First-principles data

At the scalar-relativistic MP2 level, an isolated pair of neutral Sr and Cs atoms (lowest electronic state found, head-on collision, by centre-of-mass energy) (remark: not checked against measurements) shows a r_min at 1000 eV of 0.706 angstrom and a r_min at 3000 eV of 0.4986 angstrom.
According to HISS, an O vacancy with added S near the interface of amorphous SiO2 on amorphous InGaZnO4 (1.2 Å into the amorphous InGaZnO4 from interface 2) (remark: one site in one model; shallow levels aren't counted) has a Fermi-level-independent charge state in the band gap of amorphous InGaZnO4 of 0.00 e.